DFT results

In3PAs2 (P63mc) by PET-MAD-S 1.6 (machine-learned potential) → polycrystalline shear modulus in the Voigt-Reuss-Hill approximation 27.32 GPa, Hill-averaged Young's modulus 71.00 GPa, elastic stiffness coefficient c11 97.38 GPa, elastic stiffness coefficient c12 44.17 GPa, elastic stiffness coefficient c13 32.64 GPa, elastic stiffness coefficient c33 117.2 GPa
ZrTaNb2 (Fm-3m) by PET-OMAD-S (machine-learned potential) → polycrystalline shear modulus in the Voigt-Reuss-Hill approximation 13.05 GPa, Hill-averaged Young's modulus 37.90 GPa, elastic stiffness coefficient c11 160.1 GPa, elastic stiffness coefficient c12 119.4 GPa, elastic stiffness coefficient c44 9.61 GPa, polycrystalline Poisson's ratio ν (Hill average) 0.453
ordered Ba0.5Sr0.5MoO4 (Pm) by GGA-PBEsol → polycrystalline shear modulus in the Voigt-Reuss-Hill approximation 16.42 GPa, Hill-averaged Young's modulus 43.85 GPa, maximum phonon frequency at Γ (simulation cell) 910.7 1/cm, mixing enthalpy with respect to P21/m BaMoO4 and P21/m SrMoO4 10.09 meV per atom, polycrystalline Poisson's ratio ν (Hill average) 0.336, polycrystalline P-wave velocity 3.755 km/s
Cd3HgZn2Te6 (P3m1) by PET-OMat-S (machine-learned potential) → polycrystalline shear modulus in the Voigt-Reuss-Hill approximation 14.91 GPa, Hill-averaged Young's modulus 39.32 GPa, elastic stiffness coefficient c11 58.81 GPa, elastic stiffness coefficient c12 25.73 GPa, elastic stiffness coefficient c13 22.46 GPa, elastic stiffness coefficient c33 66.34 GPa
Ba5Bi2OTe (P4/mmm) by MACE-MPA-0 (machine-learned potential) → polycrystalline shear modulus in the Voigt-Reuss-Hill approximation 16.53 GPa, Hill-averaged Young's modulus 41.85 GPa, elastic stiffness coefficient c11 56.11 GPa, elastic stiffness coefficient c12 18.84 GPa, elastic stiffness coefficient c13 15.52 GPa, elastic stiffness coefficient c33 55.85 GPa
Hg2Zn5S4Se3 (R3m) by Stillinger-Weber (force field) → polycrystalline shear modulus in the Voigt-Reuss-Hill approximation 27.91 GPa, Hill-averaged Young's modulus 74.48 GPa, elastic stiffness coefficient c11 110.0 GPa, elastic stiffness coefficient c12 55.97 GPa, elastic stiffness coefficient c13 54.52 GPa, elastic stiffness coefficient c33 125.8 GPa
Ba2AuO2Br (R-3m) by PET-OMAD-S (machine-learned potential) → polycrystalline shear modulus in the Voigt-Reuss-Hill approximation 12.86 GPa, Hill-averaged Young's modulus 35.13 GPa, elastic stiffness coefficient c11 69.95 GPa, elastic stiffness coefficient c12 42.02 GPa, elastic stiffness coefficient c13 27.22 GPa, elastic stiffness coefficient c33 63.47 GPa
V3Mo3Ge2Si (P-62m) by SevenNet-0 (machine-learned potential) → polycrystalline shear modulus in the Voigt-Reuss-Hill approximation 35.86 GPa, Hill-averaged Young's modulus 101.3 GPa, elastic stiffness coefficient c11 269.3 GPa, elastic stiffness coefficient c12 214.0 GPa, elastic stiffness coefficient c13 168.8 GPa, elastic stiffness coefficient c33 189.5 GPa
Ta4CuAg2 (Cmmm) by EAM (force field) → polycrystalline shear modulus in the Voigt-Reuss-Hill approximation 39.78 GPa, Hill-averaged Young's modulus 109.8 GPa, polycrystalline Poisson's ratio ν (Hill average) 0.380, polycrystalline P-wave velocity 3.880 km/s, polycrystalline transverse sound velocity 1.708 km/s, θD from the mean sound velocity 221.3 K
ordered Ga0.4Al0.6Sb (C2) by PET-OMAD-S (machine-learned potential) → polycrystalline shear modulus in the Voigt-Reuss-Hill approximation 28.18 GPa, Hill-averaged Young's modulus 70.70 GPa, polycrystalline Poisson's ratio ν (Hill average) 0.254, Vickers hardness HV from an empirical formula 4.256 GPa, polycrystalline P-wave velocity 4.236 km/s, polycrystalline transverse sound velocity 2.432 km/s
Y2Co3RuP4 (C222) by PET-OMat-S (machine-learned potential) → polycrystalline shear modulus in the Voigt-Reuss-Hill approximation 92.44 GPa, Hill-averaged Young's modulus 230.6 GPa, maximum phonon frequency at Γ (simulation cell) 424.1 1/cm, mixing enthalpy with respect to I4/mmm YCo2P2 and I4/mmm YRu2P2 20.34 meV per atom, polycrystalline Poisson's ratio ν (Hill average) 0.247, polycrystalline P-wave velocity 6.389 km/s
Ba3SiO (Imma) by GGA-PBEsol (remark: doubtful) → polycrystalline shear modulus in the Voigt-Reuss-Hill approximation 10.44 GPa, Hill-averaged Young's modulus 28.94 GPa, polycrystalline Poisson's ratio ν (Hill average) 0.386, polycrystalline P-wave velocity 3.312 km/s, polycrystalline transverse sound velocity 1.426 km/s, θD from the mean sound velocity 155.2 K
Ba5AsP7 (Cm) by PET-OMat-S (machine-learned potential) → polycrystalline shear modulus in the Voigt-Reuss-Hill approximation 17.24 GPa, Hill-averaged Young's modulus 44.03 GPa, polycrystalline Poisson's ratio ν (Hill average) 0.277, polycrystalline P-wave velocity 3.720 km/s, polycrystalline transverse sound velocity 2.065 km/s, θD from the mean sound velocity 218.2 K
Hg3Cd3SeTe5 (P3m1) by GGA-PBEsol → polycrystalline shear modulus in the Voigt-Reuss-Hill approximation 13.22 GPa, Hill-averaged Young's modulus 35.91 GPa, elastic stiffness coefficient c11 60.68 GPa, elastic stiffness coefficient c12 36.33 GPa, elastic stiffness coefficient c13 28.59 GPa, elastic stiffness coefficient c33 72.46 GPa
ordered SnS1.75Te0.25 (R3m) by GGA-PBEsol → polycrystalline shear modulus in the Voigt-Reuss-Hill approximation 24.08 GPa, Hill-averaged Young's modulus 60.00 GPa, elastic stiffness coefficient c11 69.24 GPa, elastic stiffness coefficient c12 21.70 GPa, elastic stiffness coefficient c13 21.49 GPa
Cd2Zn2SSe3 (P3m1) by Stillinger-Weber (force field) → polycrystalline shear modulus in the Voigt-Reuss-Hill approximation 33.60 GPa, Hill-averaged Young's modulus 85.78 GPa, elastic stiffness coefficient c11 115.7 GPa, elastic stiffness coefficient c12 42.87 GPa, elastic stiffness coefficient c13 37.01 GPa, elastic stiffness coefficient c33 110.8 GPa
Mg2LiNi (P4/mmm) by PET-OMat-S (machine-learned potential) → polycrystalline shear modulus in the Voigt-Reuss-Hill approximation 27.37 GPa, Hill-averaged Young's modulus 70.29 GPa, elastic stiffness coefficient c11 106.6 GPa, elastic stiffness coefficient c12 13.61 GPa, elastic stiffness coefficient c13 44.71 GPa, elastic stiffness coefficient c33 70.04 GPa
GaAl3P3N (Pmm2) by GFN1-xTB (tight binding) → polycrystalline shear modulus in the Voigt-Reuss-Hill approximation 37.09 GPa, Hill-averaged Young's modulus 95.29 GPa, polycrystalline Poisson's ratio ν (Hill average) 0.285, Vickers hardness HV from an empirical formula 5.600 GPa, polycrystalline P-wave velocity 6.640 km/s, polycrystalline transverse sound velocity 3.643 km/s
ordered Ga1.5Al1.5N2As (P3m1) by PET-OMat-S (machine-learned potential) → polycrystalline shear modulus in the Voigt-Reuss-Hill approximation 58.19 GPa, Hill-averaged Young's modulus 148.3 GPa, elastic stiffness coefficient c11 180.0 GPa, elastic stiffness coefficient c12 69.82 GPa, elastic stiffness coefficient c13 60.13 GPa, elastic stiffness coefficient c33 252.6 GPa
K2Li2ThS4 (C2/m) by SevenNet-l3i5 (machine-learned potential) → polycrystalline shear modulus in the Voigt-Reuss-Hill approximation 12.65 GPa, Hill-averaged Young's modulus 33.07 GPa, polycrystalline Poisson's ratio ν (Hill average) 0.307, polycrystalline P-wave velocity 3.679 km/s, polycrystalline transverse sound velocity 1.940 km/s, θD from the mean sound velocity 221.3 K
Li2BaSnO4 (I-42m) by SevenNet-l3i5 (machine-learned potential) → polycrystalline shear modulus in the Voigt-Reuss-Hill approximation 29.37 GPa, Hill-averaged Young's modulus 76.86 GPa, elastic stiffness coefficient c11 123.5 GPa, elastic stiffness coefficient c12 53.42 GPa, elastic stiffness coefficient c13 43.90 GPa, elastic stiffness coefficient c33 85.48 GPa
BaSrZnTeO6 (F-43m) by GGA-PBEsol → polycrystalline shear modulus in the Voigt-Reuss-Hill approximation 67.36 GPa, Hill-averaged Young's modulus 173.5 GPa, elastic stiffness coefficient c11 201.6 GPa, elastic stiffness coefficient c12 103.6 GPa, elastic stiffness coefficient c44 83.40 GPa
FeCo2In4 (I4/mmm) by r²SCAN (remark: doubtful) → polycrystalline shear modulus in the Voigt-Reuss-Hill approximation 46.36 GPa, Hill-averaged Young's modulus 116.1 GPa, elastic stiffness coefficient c11 143.9 GPa, elastic stiffness coefficient c12 65.73 GPa, elastic stiffness coefficient c13 59.81 GPa, elastic stiffness coefficient c33 80.99 GPa
LaCo2NiCu2 (Cccm) by PET-OMat-S (machine-learned potential) → polycrystalline shear modulus in the Voigt-Reuss-Hill approximation 48.01 GPa, Hill-averaged Young's modulus 126.7 GPa, maximum phonon frequency at Γ (simulation cell) 283.7 1/cm, mixing enthalpy with respect to P6/mmm LaNi3Cu2 and P6/mmm LaCo3Cu2 22.50 meV per atom, polycrystalline Poisson's ratio ν (Hill average) 0.319, polycrystalline P-wave velocity 4.681 km/s
La6Pb3O2 (I4/mmm) by MACE-MPA-0 (machine-learned potential) → polycrystalline shear modulus in the Voigt-Reuss-Hill approximation 21.02 GPa, Hill-averaged Young's modulus 55.07 GPa, elastic stiffness coefficient c11 71.19 GPa, elastic stiffness coefficient c12 43.27 GPa, elastic stiffness coefficient c13 29.50 GPa, elastic stiffness coefficient c33 87.42 GPa
ordered Ba0.5Sr0.5Ir2Ge2 (Cmmm) by MACE-MPA-0 (machine-learned potential) → polycrystalline shear modulus in the Voigt-Reuss-Hill approximation 47.51 GPa, Hill-averaged Young's modulus 118.2 GPa, polycrystalline Poisson's ratio ν (Hill average) 0.244, polycrystalline P-wave velocity 3.683 km/s, polycrystalline transverse sound velocity 2.142 km/s, θD from the mean sound velocity 258.1 K
ordered Zr2In0.5Ga0.5 (C2/m) by PET-OMat-S (machine-learned potential) → polycrystalline shear modulus in the Voigt-Reuss-Hill approximation 41.77 GPa, Hill-averaged Young's modulus 108.8 GPa, polycrystalline Poisson's ratio ν (Hill average) 0.302, polycrystalline P-wave velocity 4.570 km/s, polycrystalline transverse sound velocity 2.435 km/s, θD from the mean sound velocity 290.9 K
Ag2PbSeTe2 (Cmc21) by PET-MAD-S 1.6 (machine-learned potential) → polycrystalline shear modulus in the Voigt-Reuss-Hill approximation 7.08 GPa, Hill-averaged Young's modulus 20.05 GPa, polycrystalline Poisson's ratio ν (Hill average) 0.416, polycrystalline P-wave velocity 2.766 km/s, polycrystalline transverse sound velocity 1.050 km/s, θD from the mean sound velocity 111.0 K
ScAuCo4 (F-43m) by SevenNet-l3i5 (machine-learned potential) → polycrystalline shear modulus in the Voigt-Reuss-Hill approximation 46.46 GPa, Hill-averaged Young's modulus 125.3 GPa, elastic stiffness coefficient c11 195.1 GPa, elastic stiffness coefficient c12 109.8 GPa, elastic stiffness coefficient c44 49.17 GPa, polycrystalline Poisson's ratio ν (Hill average) 0.349
ordered YSc0.5In0.5N2 (I4/mmm) by PET-OMAD-S (machine-learned potential) → polycrystalline shear modulus in the Voigt-Reuss-Hill approximation 108.2 GPa, Hill-averaged Young's modulus 265.5 GPa, elastic stiffness coefficient c11 305.8 GPa, elastic stiffness coefficient c12 88.21 GPa, elastic stiffness coefficient c13 95.45 GPa, elastic stiffness coefficient c33 291.9 GPa
Ba3Zn2Sb4 (C2/m) by GGA-PBEsol → polycrystalline shear modulus in the Voigt-Reuss-Hill approximation 20.87 GPa, Hill-averaged Young's modulus 52.52 GPa, polycrystalline Poisson's ratio ν (Hill average) 0.258, polycrystalline P-wave velocity 3.291 km/s, polycrystalline transverse sound velocity 1.879 km/s, θD from the mean sound velocity 195.6 K
Zr6PdIn (Pm-3) by PET-MAD-S 1.6 (machine-learned potential) → polycrystalline shear modulus in the Voigt-Reuss-Hill approximation 43.62 GPa, Hill-averaged Young's modulus 114.2 GPa, elastic stiffness coefficient c11 170.5 GPa, elastic stiffness coefficient c12 63.64 GPa, elastic stiffness coefficient c44 38.08 GPa, polycrystalline Poisson's ratio ν (Hill average) 0.308